Calculated properties

the reaction MoCp(CO)2(NO)* → MoCp(CO)2* + NO* on Mo(110) precovered with 1.1 (Cp) per nm², 1.75 nm² cell
functional: harmonic transition-state theory on r2SCAN+rVV10//rev-vdW-DF2
remark: the same calculation in rev-vdW-DF2 missed its lab check on clean surfaces' barriers; only an estimate, as no saddle converged; may be too fast, as any rise to the separated fragments isn't counted
log10 of the reaction probability per collision from the gas (300 °C, if the layer doesn't block it): 0.0

reaction Ru(acac)2(CO)2* → Ru(CH3C(O)CHC(CH2)O)(acac)(CO)2* + H* on Ru(0001) precovered with 1.9 acac per nm², 1.59 nm² cell, acac: acetylacetonate
functional: harmonic transition-state theory on r2SCAN+rVV10//rev-vdW-DF2
remark: the same calculation in rev-vdW-DF2 missed its lab check on clean surfaces' barriers; any barrier to entering the layer is left out; may be too fast, as any rise to the separated fragments isn't counted
log10 of the reaction probability per collision from the gas (300 °C, if the layer doesn't block it): 0.0